Computed values

When Ag3TaSe2S2 (Cmm2, orthorhombic) is calculated with r2SCAN+rVV10 shifted to the HSE06 gap, the zero-frequency electronic refractive index is 2.35, the ε_∞ is 5.53, the RI at 589 nm is 2.52, the double refraction at long wavelengths is 0.014, the birefringence at a wavelength of 589 nm is 0.023 and the ν_d is 9.6.
We ran r2SCAN shifted to the HSE06 gap on Ta2Ir2SnSi (Pm) and found that its zero-frequency electronic refractive index is 3.89, its ε_∞ is 15.1, its RI at 589 nm is 4.70, its double refraction at long wavelengths is 0.013, its birefringence at a wavelength of 589 nm is 0.054 and its direct absorption onset at α = 1 μm⁻¹ is 2.15 eV.